Computed values

We ran r2SCAN meta-GGA on Er1 Ge2 Mn2 (I4/mmm, #139) and found that its net moment without 4f moments is 0.00 μB per formula unit.
When Dy1 Ge2 Mn2 (I4/mmm, #139) is calculated with r2SCAN meta-GGA, the net moment without 4f moments is 0.00 μB per formula unit.
When Co1 Dy6 Te2 (P-62m, #189) is calculated with r2SCAN+rVV10, the net moment without 4f moments is 2.22 μB per formula unit, the magnetisation without 4f moments is 0.11 T and the spin polarisation at Fermi level percent without 4f moments is -11.
When Cu4 Ho1 Mn1 P3 (Pnma, #62) is calculated with r2SCAN meta-GGA, the net moment without 4f moments is 0.00 μB per formula unit.
We ran r2SCAN meta-GGA on Nd1 Np1 O6 Sc1 (P-31c, #163) and found that its net moment without 4f moments is 1 μB per formula unit and its magnetisation without 4f moments is 0.089 T.
We ran r2SCAN meta-GGA on Co9 Pr1 Si4 (I4/mcm, #140) and found that its net moment without 4f moments is 10.15 μB per formula unit, its magnetisation without 4f moments is 0.69 T and its spin polarisation at Fermi level percent without 4f moments is 43.
When Ba4Nd2Cu2O9 (P-4n2) is calculated with r2SCAN+U, the net moment without 4f moments is 0.00 μB per formula unit.
We ran r2SCAN meta-GGA on SmFeB4 (Pbam) and found that its net moment without 4f moments is 1.56 μB per formula unit, its magnetisation without 4f moments is 0.30 T and its spin polarisation at Fermi level percent without 4f moments is 29.
We ran r2SCAN meta-GGA on Pr5 Tl3 (I4/mcm, #140) and found that its net moment without 4f moments is 0.45 μB per formula unit, its magnetisation without 4f moments is 0.020 T and its spin polarisation at Fermi level percent without 4f moments is 18.
When Ba1 Co4 Dy1 O7 (Cmc2$_{1}$, #36) is calculated with r2SCAN+U, the net moment without 4f moments is 0.00 μB per formula unit.
We ran r2SCAN+rVV10 on K2 Se6 Sm2 U1 (C2/m, #12) and found that its net moment without 4f moments is 0.00 μB per formula unit.
When Cd1 Cr2 Nd1 O8 (I-4m2, #119) is calculated with r2SCAN+U, the net moment without 4f moments is 0.00 μB per formula unit.